GGA-PBEsol gives a neutral Rh-on-Ti antisite (next to 7 Rh and 1 Ti) in Ti4Rh3 (R-3) (28-atom cell) a mean density of states in a window of roughly ±0.4 eV centred on EF of 0.980 states/eV per atom.
r²SCAN predicts that Nb substituting for Ta in TaP (I41md) (25% Nb) has a lattice parameter a of 3.329 Å, a unit-cell edge length c of 11.40 Å, an average bond length at the dopant site (6 nearest neighbors) of 2.536 Å and a volume change per atom of 0.190 %.
HSE12s predicts that the (11-20) surface plane of trigonal GaB3N3P (P3m1, #156) (film thickness 5.8 Å) has a CBM depth below vacuum of 3.4 eV.
EAM (force field) predicts that rhombohedral Co3Ni2Cu3 (R3m, #160) has a bulk modulus K of 150 GPa.
PET-MAD-S 1.6 (machine-learned potential) predicts that the (100) surface of Ti2Pt2In (P4/mbm) (11.0 Å film) has a γ_surf of 2.0 J m⁻².
optB88-vdW predicts that the (10-11) surface plane of rhombohedral Ru2Pt3 (R-3m, #166) (film thickness 7.0 Å) has an electron work function of 5.5 eV.
GGA-PBEsol predicts that the (11-20) surface plane of rhombohedral CoCuO3 (R-3, #148) (film thickness 4.8 Å) (remark: doubtful) has an avg. NN distance rNN of 1.804 Å, a slab thickness d between the centres of the outermost atoms of 4.015 Å and a minimum nearest-neighbour distance of 1.684 Å.
EV93 gives the neutral V(Mg) defect in orthorhombic MgSe2 (Pnnm, #58) (24-atom host supercell) (remark: doubtful: the moment doesn't fit the electron count, so bands are partly filled on this k-mesh) a total spin magnetic moment of the cell of 0.617 Bohr magnetons and a largest single-site spin moment (m_max) of 0.064 Bohr magnetons.
GGA-PBEsol predicts that the (010) surface plane of monoclinic Ir2Sn3 (C2/c, #15) (film thickness 12.0 Å) has a calculated energy band gap of 0.0 eV.
HISS+SOC predicts that the (100) surface plane of monoclinic dicadmium stannate (C2/m, #12) (film thickness 10.0 Å) has a VBM depth below vacuum of 7.3 eV.
GGA-PBEsol gives the (110) surface plane of tetragonal Ti4WRu3 (P4/mmm, #123) (film thickness 4.3 Å) a γ_surf of 2.6 J m⁻².
HSE gives the (10-10) surface plane of hexagonal CaZnGe (P-62m, #189) (film thickness 11.9 Å) a calculated energy band gap of 0.0 eV.